DFT results

anatase TiO₂, Re-on-Ti substitution / DD-RSH-CAM / emission FWHM at 300 K for hole capture in charge state +2: 0.77 eV
monoclinic Ga₂O₃, W-on-Ga substitution, 4i lattice site, nearest-neighbour shell of 6 O atoms, mean separation 2.00 Å / DD-RSH-CAM / PL FWHM (300 K, electron capture, initial charge +3): 0.77 eV
sinoite (Si₂ON₂), C-on-N substitution / HSE06 (remark: not checked against measurements) / PL FWHM (300 K, electron capture, initial charge 0): 0.77 eV
zinc-blende SiC, La-on-Si substitution / HSE06 (remark: not checked against measurements) / emission FWHM at 300 K for hole capture in charge state -1: 0.45 eV
alpha-Si3N4 (P31c), Rh on Si's site, on the 6c site with 4 N neighbours at a mean 1.74 Å / DD-RSH-CAM / emission FWHM at 300 K for hole capture in charge state -2: 0.71 eV
HfO2 (Pca21), Au on Hf's site / DD-RSH-CAM / PL FWHM (300 K, electron capture, initial charge -1): 0.85 eV